Computed values

1. Ru9Ir5 (P3m1, #156), Cu_Ir defect (site 2 of 5), dopant: Cu, 6.67%: DFT (r2SCAN) density of states within about 0.4 eV of the Fermi level 0.874 states/eV per atom